Simulation summary

ωB97X-D3(BJ) gives gaseous InMe(tBu) (name: (tert-butyl)(methyl)indium) a shortest In–C bond length (central atom to ligand) of 2.192 Å, a longest In(center)–C(ligand) distance of 2.240 Å and an angle between two In–C bonds of 114 °.
ωB97X-D3(BJ) gives gaseous In(MeCp)Me⁻ (singlet, rearranged, anion of: methyl(methylcyclopentadienyl)indium) an In-C distance (min.) of 2.311 Å.